Simulation summary

gas-phase protolytic release of MeCpH from MeCpPtMe3 by HI, leaving Pt(CH3)3I, MeCpH: 1-methylcyclopentadiene; ωB97M-V//ωB97X-D3(BJ) (remark: this method missed its lab check on transition metals' reaction enthalpies); reaction free energy ΔG at 100 °C and 1 bar 2.1 kJ/mol; reaction free energy ΔG at 200 °C and 1 bar -2.7 kJ/mol; reaction free energy ΔG at 300 °C and 1 bar -7.3 kJ/mol; reaction free energy ΔG at 400 °C and 1 bar -11.7 kJ/mol
the gas-phase reaction Mo(cyclo[CH2CHCHCHCHCHCH])(CO)2 + SiH3NHSiH3 → MoH(cyclo[CH2CHCHCHCHCHCH])(N(SiH3)2)(CO)2, second reactant: a molecular model of an imide bridge; surface modeled: silicon nitride; ωB97M-V//ωB97X-D3(BJ) (remark: not checked against measurements; the path may end in a higher isomer of the product); reaction free energy ΔG at 100 °C and 1 bar 15.3 kJ/mol